First-principles data

| Compound | Symmetry | Method | Result |
|---|---|---|---|
| hexagonal Ti$_{10}$Al$_{3}$Sb$_{3}$ | P-62m | DFT (r2SCAN) | mean Bader basin volume (Ti) 13.4 Å³; mean Bader basin volume (Al) 21.9 Å³; mean Bader basin volume (Sb) 28.2 Å³ |
| monoclinic Hf$_{2}$MnGa$_{6}$ | C2/m | DFT (r2SCAN) | mean Bader basin volume (Hf) 15.7 Å³; mean Bader basin volume (Mn) 13.1 Å³; mean Bader basin volume (Ga) 17.6 Å³ |
| tetragonal LaEuRu$_{4}$Si$_{4}$ | P4/mmm | DFT (r2SCAN) | mean Bader basin volume (La) 20.4 Å³; mean Bader basin volume (Eu) 18.1 Å³; mean Bader basin volume (Ru) 19.6 Å³; mean Bader basin volume (Si) 14.9 Å³ |
| triclinic Sn(PO$_{4}$)(OH) | P-1 | DFT (r2SCAN) | mean Bader basin volume (Sn) 9.5 Å³; mean Bader basin volume (H) 1.8 Å³; mean Bader basin volume (P) 2.7 Å³; mean Bader basin volume (O) 15.7 Å³ |
| LaY3O6 | C2 | DFT (r2SCAN) | mean Bader basin volume (La) 19.3 Å³; mean Bader basin volume (Y) 13.2 Å³; mean Bader basin volume (O) 16.5 Å³ |
| monoclinic Y$_{7}$O$_{6}$F$_{9}$ | C2 | DFT (r2SCAN) | mean Bader basin volume (Y) 12.2 Å³; mean Bader basin volume (O) 14.1 Å³; mean Bader basin volume (F) 13.3 Å³ |
| ZrP | Fm-3m | DFT (r2SCAN) | mean Bader basin volume (Zr) 13.6 Å³; mean Bader basin volume (P) 23.5 Å³ |
| orthorhombic Nd$_{2}$NiO$_{4}$ | Cmce | r²SCAN+U | mean Bader basin volume (Nd) 16.4 Å³; mean Bader basin volume (Ni) 8.0 Å³; mean Bader basin volume (O) 12.8 Å³ |
| tetragonal LiBaInSb$_{2}$ | I-4m2 | r²SCAN+rVV10 | mean Bader basin volume (Li) 3.9 Å³; mean Bader basin volume (Ba) 30.0 Å³; mean Bader basin volume (In) 26.9 Å³; mean Bader basin volume (Sb) 44.0 Å³ |
| MgAg5 | C2/m | DFT (r2SCAN) | mean Bader basin volume (Mg) 6.2 Å³; mean Bader basin volume (Ag) 19.6 Å³ |
| monoclinic Li$_{4}$TlBiO$_{6}$ | C2 | DFT (r2SCAN) | mean Bader basin volume (Li) 3.3 Å³; mean Bader basin volume (Tl) 15.0 Å³; mean Bader basin volume (Bi) 12.2 Å³; mean Bader basin volume (O) 15.0 Å³ |
| B2 ruthenium monosilicide | - | DFT (r2SCAN) | mean Bader basin volume (Ru) 15.1 Å³; mean Bader basin volume (Si) 9.6 Å³ |